Computed values

PBE predicts that TiV12 (space group I4/m, tetragonal) has an enthalpy of formation of 0.0 eV atom⁻¹.
r2SCAN predicts that LuCo2Be3 (space group P6/mmm, hexagonal) has a bulk modulus of 127 GPa.
r2SCAN+rVV10 gives LiFeSe2 (space group I-42d, tetragonal) a largest atomic magnetic moment of 3.48 μB, a saturation magnetisation μ_0M_s of 0.00 T and a min(E_non-FM) − EFM of -455.8 meV per magnetic atom.
r2SCAN+U predicts that SrLaCoFeO6 (space group P21/m, monoclinic) has an enthalpy of formation of -2.4 eV atom⁻¹.